Simulation summary

SrPbTe<sub>2</sub> [I4<sub>1</sub>/amd, no. 141], (101)-oriented surface | r2SCAN+rVV10 | E<sub>surf</sub>: 0.50 J/m2